{"formula": "PtIn2", "sg": "Fm-3m, cubic", "case": "r2SCAN structure", "xc": "r2SCAN + Boltzmann transport with a constant mean free path", "remark": "not checked against measurements", "transverse orbital magnetoresistance Δρ/ρ (averaged over three axes, with field times mean free path at 100 T nm) [%]": 0.41, "transverse orbital magnetoresistance Δρ/ρ (averaged over three axes, with field times mean free path at 1000 T nm) [%]": 17, "longitudinal orbital magnetoresistance Δρ/ρ (averaged over three axes, with field times mean free path at 100 T nm) [%]": 0.24, "longitudinal orbital magnetoresistance Δρ/ρ (averaged over three axes, with field times mean free path at 1000 T nm) [%]": 10}
{"formula": "LaB6", "sg": "Pm-3m, cubic", "case": "r2SCAN structure", "xc": "r2SCAN + SOC + Boltzmann transport with a constant mean free path", "remark": "not checked against measurements", "transverse orbital magnetoresistance Δρ/ρ (averaged over three axes, with field times mean free path at 100 T nm) [%]": 1.1, "transverse orbital magnetoresistance Δρ/ρ (averaged over three axes, with field times mean free path at 1000 T nm) [%]": 17, "longitudinal orbital magnetoresistance Δρ/ρ (averaged over three axes, with field times mean free path at 100 T nm) [%]": 1.2, "longitudinal orbital magnetoresistance Δρ/ρ (averaged over three axes, with field times mean free path at 1000 T nm) [%]": 16}
{"formula": "Na2CdPb", "sg": "F-43m, cubic", "case": "r2SCAN structure", "xc": "r2SCAN + SOC + Boltzmann transport with a constant mean free path", "remark": "not checked against measurements", "transverse orbital magnetoresistance Δρ/ρ (averaged over three axes, with field times mean free path at 100 T nm) [%]": 2.7, "transverse orbital magnetoresistance Δρ/ρ (averaged over three axes, with field times mean free path at 1000 T nm) [%]": 110, "longitudinal orbital magnetoresistance Δρ/ρ (averaged over three axes, with field times mean free path at 100 T nm) [%]": 1.8, "longitudinal orbital magnetoresistance Δρ/ρ (averaged over three axes, with field times mean free path at 1000 T nm) [%]": 46}
{"formula": "TaPd", "sg": "P4/nmm, tetragonal", "case": "r2SCAN structure", "xc": "LAK + Boltzmann transport with a constant mean free path", "remark": "not checked against measurements", "transverse orbital magnetoresistance Δρ/ρ (averaged over three axes, with field times mean free path at 100 T nm) [%]": 0.61, "transverse orbital magnetoresistance Δρ/ρ (averaged over three axes, with field times mean free path at 1000 T nm) [%]": 23, "longitudinal orbital magnetoresistance Δρ/ρ (averaged over three axes, with field times mean free path at 100 T nm) [%]": 0.20, "longitudinal orbital magnetoresistance Δρ/ρ (averaged over three axes, with field times mean free path at 1000 T nm) [%]": 8.5}
{"formula": "B2 IrAl", "sg": "Pm-3m, cubic", "case": "r2SCAN structure", "xc": "r2SCAN + SOC + Boltzmann transport with a constant mean free path", "remark": "not checked against measurements", "transverse orbital magnetoresistance Δρ/ρ (averaged over three axes, with field times mean free path at 100 T nm) [%]": 1.2, "transverse orbital magnetoresistance Δρ/ρ (averaged over three axes, with field times mean free path at 1000 T nm) [%]": 41, "longitudinal orbital magnetoresistance Δρ/ρ (averaged over three axes, with field times mean free path at 100 T nm) [%]": 0.32, "longitudinal orbital magnetoresistance Δρ/ρ (averaged over three axes, with field times mean free path at 1000 T nm) [%]": 5.1}
{"formula": "Pd15P2", "sg": "R-3, rhombohedral", "case": "r2SCAN structure", "xc": "r2SCAN + Boltzmann transport with a constant mean free path", "remark": "not checked against measurements", "transverse orbital magnetoresistance Δρ/ρ (averaged over three axes, with field times mean free path at 100 T nm) [%]": 4.2, "transverse orbital magnetoresistance Δρ/ρ (averaged over three axes, with field times mean free path at 1000 T nm) [%]": 86, "longitudinal orbital magnetoresistance Δρ/ρ (averaged over three axes, with field times mean free path at 100 T nm) [%]": 2.4, "longitudinal orbital magnetoresistance Δρ/ρ (averaged over three axes, with field times mean free path at 1000 T nm) [%]": 36}
{"formula": "BaPdGe3", "sg": "I4mm, tetragonal", "case": "r2SCAN structure", "xc": "r2SCAN + Boltzmann transport with a constant mean free path", "remark": "not checked against measurements", "transverse orbital magnetoresistance Δρ/ρ (averaged over three axes, with field times mean free path at 100 T nm) [%]": 1.5, "transverse orbital magnetoresistance Δρ/ρ (averaged over three axes, with field times mean free path at 1000 T nm) [%]": 43, "longitudinal orbital magnetoresistance Δρ/ρ (averaged over three axes, with field times mean free path at 100 T nm) [%]": 0.72, "longitudinal orbital magnetoresistance Δρ/ρ (averaged over three axes, with field times mean free path at 1000 T nm) [%]": 15}
{"formula": "La3Ni4Si4", "sg": "Immm", "case": "r2SCAN structure, axes a < b < c", "xc": "HSE06 + Boltzmann transport with a constant mean free path", "remark": "not checked against measurements", "transverse orbital magnetoresistance Δρ/ρ (averaged over three axes, with field times mean free path at 100 T nm) [%]": 2.5, "transverse orbital magnetoresistance Δρ/ρ (averaged over three axes, with field times mean free path at 1000 T nm) [%]": 63, "longitudinal orbital magnetoresistance Δρ/ρ (averaged over three axes, with field times mean free path at 100 T nm) [%]": 0.90, "longitudinal orbital magnetoresistance Δρ/ρ (averaged over three axes, with field times mean free path at 1000 T nm) [%]": 15}
{"formula": "Ba3Cd2Sb4", "sg": "C2/m, monoclinic", "case": "r2SCAN structure, axes b < c < a", "xc": "PBEsol + Boltzmann transport with a constant mean free path", "remark": "not checked against measurements; without dispersion, so weakly bound layers or chains may lie too far apart", "transverse orbital magnetoresistance Δρ/ρ (averaged over three axes, with field times mean free path at 100 T nm) [%]": 5.7, "transverse orbital magnetoresistance Δρ/ρ (averaged over three axes, with field times mean free path at 1000 T nm) [%]": 160, "longitudinal orbital magnetoresistance Δρ/ρ (averaged over three axes, with field times mean free path at 100 T nm) [%]": 3.4, "longitudinal orbital magnetoresistance Δρ/ρ (averaged over three axes, with field times mean free path at 1000 T nm) [%]": 46}
{"formula": "Ag3O", "sg": "P-31m, trigonal", "case": "r2SCAN structure", "xc": "LAK + Boltzmann transport with a constant mean free path", "remark": "not checked against measurements; it has a gap, or nearly one, in some functional, so may be no metal", "transverse orbital magnetoresistance Δρ/ρ (averaged over three axes, with field times mean free path at 100 T nm) [%]": 2.0, "transverse orbital magnetoresistance Δρ/ρ (averaged over three axes, with field times mean free path at 1000 T nm) [%]": 140, "longitudinal orbital magnetoresistance Δρ/ρ (averaged over three axes, with field times mean free path at 100 T nm) [%]": 0.58, "longitudinal orbital magnetoresistance Δρ/ρ (averaged over three axes, with field times mean free path at 1000 T nm) [%]": 22}
{"formula": "CoPtO2", "sg": "R-3m", "case": "r2SCAN structure", "xc": "r2SCAN + Boltzmann transport with a constant mean free path", "remark": "not checked against measurements", "transverse orbital magnetoresistance Δρ/ρ (averaged over three axes, with field times mean free path at 100 T nm) [%]": 0.27, "transverse orbital magnetoresistance Δρ/ρ (averaged over three axes, with field times mean free path at 1000 T nm) [%]": 15, "longitudinal orbital magnetoresistance Δρ/ρ (averaged over three axes, with field times mean free path at 100 T nm) [%]": 0.028, "longitudinal orbital magnetoresistance Δρ/ρ (averaged over three axes, with field times mean free path at 1000 T nm) [%]": 0.53}
{"formula": "Sr7Au3", "sg": "P63mc, hexagonal", "case": "r2SCAN structure", "xc": "LAK + Boltzmann transport with a constant mean free path", "remark": "not checked against measurements", "transverse orbital magnetoresistance Δρ/ρ (averaged over three axes, with field times mean free path at 100 T nm) [%]": 4.7, "transverse orbital magnetoresistance Δρ/ρ (averaged over three axes, with field times mean free path at 1000 T nm) [%]": 86, "longitudinal orbital magnetoresistance Δρ/ρ (averaged over three axes, with field times mean free path at 100 T nm) [%]": 1.6, "longitudinal orbital magnetoresistance Δρ/ρ (averaged over three axes, with field times mean free path at 1000 T nm) [%]": 21}